Simulation summary

α-cristobalite SiO2(101) surface with 4.9 single silanols/nm², etch step (*O)3SiF + HF(g) → (*O)2SiF2 + *OH (HF breaking the Si-O back bond; biaxially strained by +4%), 1.76 nm² supercell
functional: HSE06-D3(BJ)//r2SCAN+rVV10 with a CCSD(T) cluster correction
remark: r2SCAN+rVV10 missed its lab check on barriers; a higher saddle may lie on the way
activation barrier (from the adsorbed state): 1.81 eV
transition-state energy (relative to the separated reactants): 1.08 eV
reverse barrier: 1.31 eV